## Fe6AlGe (P4/mmm)
PET-OMat-S (machine-learned potential) results
E_f: -0.15 eV atom⁻¹

## Hf8Co (I4/mmm)
PET-OMat-S (machine-learned potential) results
E_f: 0.08 eV atom⁻¹